Computed values

skutterudite CeRu4P12 / PBE / spin contribution to the Ce magnetic moment 0.00 μB